First-principles data

When the reaction O-H* + MoF6 → O-MoF5* + HF at a full inhibitor layer of butylphosphonic acid (bound by BuPO3H2 + OH* → PC4H10O3* + H2O; 3.4 per nm²), less one molecule per cell, on amorphous SiO2 surface bearing 4.1 OH groups per nm² (1.45 nm² cell) is calculated with r²SCAN+rVV10 (remark: an unconfirmed saddle; one patch of a glass that a learned potential made; the slab has a lower form), the interatomic distance between the reacting hydrogen and fluorine atoms at the transition state is 1.04 angstrom, the interatomic distance between the reacting molybdenum and oxygen atoms at the transition state is 2.04 angstrom, the interatomic distance between the reacting oxygen and hydrogen atoms at the transition state is 1.34 angstrom and the interatomic distance between the reacting molybdenum and fluorine atoms at the transition state is 2.25 angstrom.